Calculated properties

[r²SCAN] TiHfRbN3 [#63]: average QTAIM atomic volume of Rb = 20.5 Å3, average QTAIM atomic volume of Hf = 11.5 Å3, average QTAIM atomic volume of Ti = 8.2 Å3, average QTAIM atomic volume of N = 15.3 Å3
[r²SCAN] Gd2BaSi2S8 [#9]: average QTAIM atomic volume of Ba = 27.0 Å3, average QTAIM atomic volume of Gd = 17.4 Å3, average QTAIM atomic volume of Si = 5.4 Å3, average QTAIM atomic volume of S = 30.3 Å3
[r²SCAN] NaK3Rb2F6 [#12]: average QTAIM atomic volume of Rb = 24.9 Å3, average QTAIM atomic volume of K = 19.6 Å3, average QTAIM atomic volume of Na = 9.4 Å3, average QTAIM atomic volume of F = 18.2 Å3
[r²SCAN] RhLiNa2H4 [#63]: average QTAIM atomic volume of Na = 9.4 Å3, average QTAIM atomic volume of Li = 4.0 Å3, average QTAIM atomic volume of Rh = 28.2 Å3, average QTAIM atomic volume of H = 11.3 Å3
[r2SCAN+U+rVV10] CsVBr3 [P63/mmc]: average QTAIM atomic volume of Cs = 37.5 Å3, average QTAIM atomic volume of V = 11.8 Å3, average QTAIM atomic volume of Br = 35.2 Å3
[r²SCAN] Sc2GeSe [#166]: average QTAIM atomic volume of Sc = 11.5 Å3, average QTAIM atomic volume of Ge = 30.5 Å3, average QTAIM atomic volume of Se = 30.1 Å3
[r2SCAN+rVV10] LiNpZrSe4 [Imma]: average QTAIM atomic volume of Li = 4.2 Å3, average QTAIM atomic volume of Np = 21.5 Å3, average QTAIM atomic volume of Zr = 13.7 Å3, average QTAIM atomic volume of Se = 37.0 Å3
[r²SCAN] GaTi2Si3 [#38]: average QTAIM atomic volume of Ti = 10.1 Å3, average QTAIM atomic volume of Ga = 15.0 Å3, average QTAIM atomic volume of Si = 17.4 Å3
[r²SCAN] Ga6Zn6Y [#71]: average QTAIM atomic volume of Y = 16.6 Å3, average QTAIM atomic volume of Zn = 14.9 Å3, average QTAIM atomic volume of Ga = 18.4 Å3
[r²SCAN] MnLiK2P2 [#72]: average QTAIM atomic volume of K = 22.7 Å3, average QTAIM atomic volume of Li = 3.8 Å3, average QTAIM atomic volume of Mn = 13.4 Å3, average QTAIM atomic volume of P = 38.4 Å3
[r²SCAN] ScBi3O6 [#148]: average QTAIM atomic volume of Bi = 20.0 Å3, average QTAIM atomic volume of Sc = 8.4 Å3, average QTAIM atomic volume of O = 15.3 Å3
[r²SCAN] Bi2Pd2TiMg [#122]: average QTAIM atomic volume of Mg = 6.7 Å3, average QTAIM atomic volume of Ti = 12.4 Å3, average QTAIM atomic volume of Pd = 24.5 Å3, average QTAIM atomic volume of Bi = 30.8 Å3
[r2SCAN+rVV10] CaLaN [P4/nmm]: average QTAIM atomic volume of Ca = 22.5 Å3, average QTAIM atomic volume of La = 33.5 Å3, average QTAIM atomic volume of N = 17.9 Å3
[r²SCAN] CaBa5 [#12]: average QTAIM atomic volume of Ba = 60.6 Å3, average QTAIM atomic volume of Ca = 76.8 Å3
[r²SCAN] Al7Pt4Y3 [#12]: average QTAIM atomic volume of Y = 15.0 Å3, average QTAIM atomic volume of Pt = 34.6 Å3, average QTAIM atomic volume of Al = 10.2 Å3
[r²SCAN] AgCa2N [#160]: average QTAIM atomic volume of Ca = 13.9 Å3, average QTAIM atomic volume of Ag = 34.0 Å3, average QTAIM atomic volume of N = 20.3 Å3
[r2SCAN+rVV10] LiCsSbCl6 [#149]: average QTAIM atomic volume of Cs = 38.7 Å3, average QTAIM atomic volume of Li = 3.6 Å3, average QTAIM atomic volume of Sb = 15.3 Å3, average QTAIM atomic volume of Cl = 33.1 Å3
[r²SCAN] AuMo4Ta5 [#123]: average QTAIM atomic volume of Ta = 15.4 Å3, average QTAIM atomic volume of Mo = 17.8 Å3, average QTAIM atomic volume of Au = 21.3 Å3
[r²SCAN] Ga3La4Ge [#25]: average QTAIM atomic volume of La = 26.8 Å3, average QTAIM atomic volume of Ga = 28.5 Å3, average QTAIM atomic volume of Ge = 30.3 Å3
[r2SCAN+rVV10] C8H8AgF3N4O3S [P-1]: average QTAIM atomic volume of F = 14.5 Å3
[r²SCAN] laurite (ruthenium disulphide): average QTAIM atomic volume of Ru = 13.7 Å3, average QTAIM atomic volume of S = 15.5 Å3
[r²SCAN] AgPt4Pd2 [#12]: average QTAIM atomic volume of Pd = 14.6 Å3, average QTAIM atomic volume of Pt = 16.1 Å3, average QTAIM atomic volume of Ag = 14.1 Å3
[r²SCAN] PdAu5Bi4 [I4]: average QTAIM atomic volume of Pd = 17.5 Å3, average QTAIM atomic volume of Au = 22.8 Å3, average QTAIM atomic volume of Bi = 24.4 Å3
[r2SCAN+U] NpMgCa2O6 [#14]: average QTAIM atomic volume of Ca = 11.8 Å3, average QTAIM atomic volume of Mg = 4.7 Å3, average QTAIM atomic volume of Np = 13.6 Å3, average QTAIM atomic volume of O = 14.1 Å3